Simulation summary

Within DFT (r2SCAN), Mo$_{2}$Rh$_{6}$Pt in C2/m is found to have a formation energy of -0.2 eV per atom.
Within DFT (r2SCAN), La$_{2}$Zn$_{3}$Sn$_{6}$ in Cmcm is found to have a formation energy of -0.4 eV per atom.
Within DFT (r2SCAN), ScPd$_{2}$Au in Pmmn is found to have a formation energy of -0.8 eV per atom.
Within r²SCAN+rVV10, PdSeIBr in P$\bar{1}$ is found to have a formation energy of -0.3 eV per atom.
Within DFT (r2SCAN), MgNiPd$_{4}$Ga$_{2}$ in P4/mmm is found to have a formation energy of -0.6 eV per atom.
Within r²SCAN+rVV10, LiAuIn$_{2}$Se$_{4}$ in I$\bar{4}$2m is found to have a formation energy of -0.7 eV per atom.
Within DFT (r2SCAN), Y$_{6}$Cu$_{2}$Zn in Immm is found to have a formation energy of -0.2 eV per atom.
Within DFT (r2SCAN), Ca$_{2}$Rh$_{2}$Cu in Immm is found to have a formation energy of -0.3 eV per atom.
Within DFT (r2SCAN), Zr$_{2}$N$_{2}$Te in Immm is found to have a formation energy of -1.6 eV per atom.
CaAu$_{6}$Al$_{4}$ in P$\bar{6}$m2 was studied in DFT (r2SCAN), where its formation energy equals -0.5 eV per atom.
Within DFT (r2SCAN), La$_{2}$Ni$_{4}$GaGe$_{3}$ in P$\bar{4}$m2 is found to have a formation energy of -0.7 eV per atom.
Within DFT (r2SCAN), Y6In5Ga in Cmmm is found to have a formation energy of -0.6 eV per atom.